crystal	symmetry	case	functional	remark	vacuum work function [eV]
(10-10) Co4MoNb surface	P-3m1, No. 164	12.1 Å thick film	r2SCAN	doubtful	4.29